Formula; Space group; Theory; Calculated E_g^dir [eV]
BaPbSe2; C2/c, no. 15; hybrid DFT (HSE06); 2.32